Simulation summary

formula & symmetry & theory & ΔH_f [eV per atom] \\
\hline
tetragonal intermetallic FeCoNi & I4mm, no. 107 & mBEEF & -0.08 \\